| Compound | System | Theory | Remark | Change in adsorption energy from the clean surface (positive if weaker) [eV] |
|---|---|---|---|---|
| Mo((CH3)3CN)2Cl2 adsorbed on Mo(110) precovered with 6.8 N per nm² | 1.75 nm² cell | RPBE//rev-vdW-DF2 | the same calculation in rev-vdW-DF2 missed its lab check on clean surfaces; the surface itself rearranges; the layer rearranges into a higher form than its reference, and a lower one may exist; it may split as it lands; an adsorbed state may be short-lived | 2.56 |